| Formula | Symmetry | Case | Theory | Result |
|---|---|---|---|---|
| Sr2Pd4As2SbP | P4mm | +0.8% biaxial strain in the (100) plane | r²SCAN | density of electronic states g(E) within roughly 0.2 eV on either side of the Fermi level 0.415 states/eV per atom; strain energy 1.186 meV per atom; mean biaxial stress (tension positive) 1.269 GPa |
| rock salt cadmium telluride | - | biaxial ε_∥ = -3%, (001) plane | PBEsol | density of electronic states g(E) within roughly 0.2 eV on either side of the Fermi level 0.385 states/eV per atom; Fermi-surface average of v_F 6.394 10⁵ m/s; strain energy 19.38 meV per atom; mean biaxial stress (tension positive) -4.100 GPa |
| Co2NiCu | I4/mmm, #139 | - | TPSS | density of electronic states g(E) within roughly 0.2 eV on either side of the Fermi level 1.049 states/eV per atom; Fermi-surface average of v_F 2.839 10⁵ m/s; spin polarization around the Fermi energy -70.64 %; largest on-site spin moment 1.673 μB |
| Cu3ISn2N | R3m, #160 | - | PBEsol | density of electronic states g(E) within roughly 0.2 eV on either side of the Fermi level 0.366 states/eV per atom |